Task: estimate the RPBE ΔSCF on r2SCAN+rVV10 geometries result for a surface Co atom (bonded to 9 Co, and to F of the adsorbate; level with the adsorbate-free surface's top heavy atom; one of 6 alike) beside reacted ClF3 (split into Cl (on Co) and 3 × F (on Co)) on Co(0001) (clean surface) (adsorbed at an areal density of 1.19/nm²) (remark: its lab check passed, but had no case like this; its calibration, in a metal, may not carry over; other products may be lower; about the mean of a spin-split line).
Answer: binding energy of the Co 2p3/2 photoemission line (zero at the Fermi level, calibrated using one measured line) 778.13 eV